Task: estimate the r2SCAN result for a Ga atom (bonded to 5 O; to 4 O without the defect; 3.73 Å from the defect) at an O vacancy (charge +2; the missing O was bonded to 3 Ga; nearest metals Ga at 2.0 Å, Ga at 2.1 Å, Ga at 2.2 Å, In at 3.2 Å and Ga at 3.7 Å) in amorphous InGaO_x (In/Ga = 1/2) (remark: such values missed their lab check; a learned potential made the glass; includes a lasting rearrangement of the glass).
Answer: nuclear quadrupole coupling constant C_Q of ⁷¹Ga 23.3 MHz and asymmetry ηQ of the quadrupole coupling tensor 0.71